Computed values

Task: estimate the ωB97M-V//ωB97X-D3(BJ) result for gaseous BiOCl (name: chlorooxobismuth).
Answer: O 2p share of the orbital emptied by vertical ionization 84 %, Cl 3p share of the orbital emptied by vertical ionization 9 % and root-mean-square radius of the orbital emptied by vertical ionization 1.4 Å

Task: estimate the ωB97M-V//ωB97X-D3(BJ) result for gaseous PbO (name: lead monoxide).
Answer: O 2p share of the orbital emptied by vertical ionization 82 %, Pb 6p share of the orbital emptied by vertical ionization 16 % and root-mean-square radius of the orbital emptied by vertical ionization 1.2 Å

Task: estimate the ωB97M-V//ωB97X-D3(BJ) result for gaseous SbOCl3 (name: trichlorooxoantimony).
Answer: O 2p share of the orbital emptied by vertical ionization 87 %, Cl 3p share of the orbital emptied by vertical ionization 8 % and root-mean-square radius of the orbital emptied by vertical ionization 1.3 Å

Task: estimate the ωB97M-V//ωB97X-D3(BJ) result for gaseous GeMe3(OiPr) (name: isopropoxytrimethylgermane).
Answer: O 2p share of the orbital emptied by vertical ionization 61 %, C 2p share of the orbital emptied by vertical ionization 30 % and root-mean-square radius of the orbital emptied by vertical ionization 1.8 Å

Q: What does ωB97M-V//ωB97X-D3(BJ) give for gaseous ScCl2(OMe) (name: dichloro(methoxo)scandium)?
A: The O 2p share of the orbital emptied by vertical ionization is 54 %, the Cl 3p share of the orbital emptied by vertical ionization is 28 %, the H 1s share of the orbital emptied by vertical ionization is 10 %, the C 2p share of the orbital emptied by vertical ionization is 6 % and the root-mean-square radius of the orbital emptied by vertical ionization is 2.2 Å.

Task: estimate the ωB97M-V//ωB97X-D3(BJ) result for gaseous MoO2Cl(OiPr) (name: chloro(isopropoxo)dioxomolybdenum).
Answer: O 2p share of the orbital emptied by vertical ionization 68 %, C 2p share of the orbital emptied by vertical ionization 20 %, Cl 3p share of the orbital emptied by vertical ionization 5 % and root-mean-square radius of the orbital emptied by vertical ionization 1.9 Å

Q: What does ωB97M-V//ωB97X-D3(BJ) give for gaseous BCl2(O2CH) (name: dichloro(formato)borane)?
A: The O 2p share of the orbital emptied by vertical ionization is 68 %, the Cl 3p share of the orbital emptied by vertical ionization is 21 %, the H 1s share of the orbital emptied by vertical ionization is 7 % and the root-mean-square radius of the orbital emptied by vertical ionization is 1.8 Å.

Task: estimate the ωB97M-V//ωB97X-D3(BJ) result for gaseous In(O2CH)3 (name: tris(formato)indium).
Answer: O 2p share of the orbital emptied by vertical ionization 94 % and root-mean-square radius of the orbital emptied by vertical ionization 2.4 Å

Q: What does ωB97M-V//ωB97X-D3(BJ) give for gaseous Si(OMe)3(OEt) (name: ethoxytrimethoxysilane)?
A: The O 2p share of the orbital emptied by vertical ionization is 75 %, the C 2p share of the orbital emptied by vertical ionization is 13 %, the H 1s share of the orbital emptied by vertical ionization is 10 % and the root-mean-square radius of the orbital emptied by vertical ionization is 2.0 Å.

Q: What does ωB97M-V//ωB97X-D3(BJ) give for gaseous PbOCl2 (name: dichlorooxolead)?
A: The O 2p share of the orbital emptied by vertical ionization is 92 %, the Cl 3p share of the orbital emptied by vertical ionization is 4 % and the root-mean-square radius of the orbital emptied by vertical ionization is 1.2 Å.

Task: estimate the ωB97M-V//ωB97X-D3(BJ) result for gaseous YOBr (name: bromooxoyttrium).
Answer: O 2p share of the orbital emptied by vertical ionization 72 %, Br 4p share of the orbital emptied by vertical ionization 14 %, share of the orbital emptied by vertical ionization that lies outside the free atoms' occupied shells 6 % and root-mean-square radius of the orbital emptied by vertical ionization 1.7 Å

Q: What does ωB97M-V//ωB97X-D3(BJ) give for gaseous AlH(OMe)2 (name: hydridodimethoxoaluminium)?
A: The O 2p share of the orbital emptied by vertical ionization is 76 %, the H 1s share of the orbital emptied by vertical ionization is 15 %, the C 2p share of the orbital emptied by vertical ionization is 7 % and the root-mean-square radius of the orbital emptied by vertical ionization is 2.1 Å.